Relaxed structures from a DFT study of the reaction SiH3CH3* → CH3* + SiH3* on Si-terminated tetragonal MoSi2(112) precovered with 1.8 C6H6 per nm²

They can include metastable forms and reference structures, such as a clean host or a free molecule. Learned potentials proposed many of the starting structures, and made any amorphous part.

A slab (C18H18Mo32Si80), relaxed in rev-vdW-DF2 with the first 64 atoms held:
148
Lattice="12.8556 0 0 -0.0108 12.8556 0 0 0 27.5" pbc="T T F"
Si 0.033 0.033 6
Si 6.461 0.033 6
Si 3.244 3.247 6
Si 9.672 3.247 6
Si 0.028 6.461 6
Si 6.456 6.461 6
Si 3.239 9.675 6
Si 9.667 9.675 6
Si 4.03 0.817 6.673
Si 10.458 0.817 6.673
Si 0.814 4.031 6.673
Si 7.242 4.031 6.673
Si 4.025 7.245 6.673
Si 10.453 7.245 6.673
Si 0.808 10.459 6.673
Si 7.236 10.459 6.673
Mo 1.63 1.631 7.321
Mo 8.058 1.631 7.321
Mo 4.841 4.845 7.321
Mo 11.269 4.845 7.321
Mo 1.624 8.059 7.321
Mo 8.052 8.059 7.321
Mo 4.836 11.273 7.321
Mo 11.263 11.273 7.321
Si 5.657 2.445 7.968
Si 12.085 2.445 7.968
Si 2.44 5.659 7.968
Si 8.868 5.659 7.968
Si 5.652 8.873 7.968
Si 12.079 8.873 7.968
Si 2.435 12.087 7.968
Si 8.863 12.087 7.968
Si 0.015 0.015 8.641
Si 6.443 0.015 8.641
Si 3.226 3.229 8.641
Si 9.654 3.229 8.641
Si 0.01 6.443 8.641
Si 6.438 6.443 8.641
Si 3.221 9.657 8.641
Si 9.649 9.657 8.641
Mo 4.042 0.829 9.289
Mo 10.47 0.829 9.289
Mo 0.826 4.043 9.289
Mo 7.253 4.043 9.289
Mo 4.037 7.257 9.289
Mo 10.465 7.257 9.289
Mo 0.82 10.471 9.289
Mo 7.248 10.471 9.289
Si 1.642 1.643 9.937
Si 8.069 1.643 9.937
Si 4.853 4.857 9.937
Si 11.281 4.857 9.937
Si 1.636 8.071 9.937
Si 8.064 8.071 9.937
Si 4.847 11.285 9.937
Si 11.275 11.285 9.937
Si 5.639 2.427 10.609
Si 12.066 2.427 10.609
Si 2.422 5.641 10.609
Si 8.85 5.641 10.609
Si 5.633 8.855 10.609
Si 12.061 8.855 10.609
Si 2.417 12.069 10.609
Si 8.845 12.069 10.609
Mo 0.026 0.017 11.233
Mo 0.014 6.446 11.23
Mo 6.439 6.453 11.233
Mo 6.443 0.014 11.256
Mo 3.226 3.226 11.256
Mo 9.647 3.221 11.263
Mo 3.226 9.662 11.275
Mo 9.646 9.656 11.256
Si 4.034 0.802 11.849
Si 7.221 10.463 11.849
Si 10.445 0.822 11.872
Si 0.816 4.025 11.873
Si 7.247 4.018 11.872
Si 4.014 7.245 11.872
Si 10.448 7.247 11.874
Si 0.809 10.448 11.872
Si 1.624 1.655 12.7
Si 11.276 4.852 12.744
Si 8.076 8.052 12.699
Si 8.06 1.633 12.795
Si 4.864 4.857 12.755
Si 1.641 8.075 12.752
Si 4.832 11.268 12.762
Si 11.276 11.295 12.754
Mo 12.054 2.414 13.134
Mo 2.405 5.63 13.13
Mo 8.839 5.629 13.134
Mo 12.052 8.837 13.131
Mo 5.619 2.422 13.152
Mo 5.62 8.823 13.168
Mo 8.84 12.047 13.152
Mo 2.387 12.056 13.167
Si 0.077 0.093 13.816
Si 0.086 6.516 13.81
Si 6.518 6.503 13.816
Si 6.468 0.037 13.855
Si 3.211 3.315 13.874
Si 9.678 3.252 13.88
Si 9.739 9.641 13.875
Si 3.231 9.667 13.884
Si 3.868 0.902 14.289
Si 7.331 10.282 14.289
Si 10.549 0.63 14.475
Si 0.583 4.124 14.48
Si 7.064 4.118 14.475
Si 4.113 6.986 14.487
Si 10.556 7.005 14.482
Si 0.562 10.542 14.486
C 10.984 0.248 16.421
C 0.229 4.562 16.436
C 6.687 4.552 16.421
C 4.544 6.585 16.431
C 10.999 6.655 16.439
C 0.167 10.977 16.43
C 12.425 0.525 16.634
C 0.537 5.995 16.641
C 6.953 5.996 16.634
C 5.967 6.93 16.649
C 12.434 6.958 16.641
C 0.501 12.403 16.645
C 5.259 4.208 16.657
C 11.648 4.264 16.683
C 4.279 5.136 16.655
C 10.696 5.219 16.685
C 11.577 10.701 16.658
C 10.641 11.672 16.657
H 12.741 1.563 16.759
H 5.011 3.156 16.816
H 3.247 4.822 16.82
H 1.582 6.29 16.761
H 7.988 6.32 16.76
H 6.225 7.984 16.78
H 12.732 8.002 16.761
H 11.272 9.666 16.824
H 9.591 11.415 16.817
H 1.553 12.67 16.772
H 11.36 3.225 16.854
H 9.656 4.935 16.858
H 10.327 0.931 16.987
H 0.906 3.894 16.997
H 7.376 3.902 16.986
H 3.86 7.239 16.998
H 10.335 7.334 17.001
H 0.828 10.299 16.997
